formula & case & method & result \\
\hline
gaseous TiPh(OMe)3⁺ & doublet, cation of: trimethoxo(phenyl)titanium & ωB97X-D3(BJ) & r(Ti-C) (center to ligand) 2.290 Å; r(Ti-O) (center to ligand) 1.745 Å; smallest angle between Ti–C and Ti–O bonds at the same Ti atom 105 deg; max. bond angle C-Ti-O 106 deg; θ(O–Ti–O) 113 deg \\
gas-phase ligand exchange Ti(N(CH3)2)2Cl2 + Zn(C2H5)2 → Ti(N(CH3)2)2(C2H5)Cl + Zn(C2H5)Cl & - & ωB97X-D3(BJ) & length of the newly formed Ti–C bond in the first product 2.08 Å; Ti–C Mayer bond order in the first product (new bond) 1.08; Hirshfeld partial charge on the Ti atom of the first product 0.47 e; length of the newly formed Zn–Cl bond in the second product 2.11 Å; Mayer bond order between the newly bonded Zn and Cl atoms in the second product 1.02; q$_{Hirshfeld}$(Zn) in product 2 0.50 e \\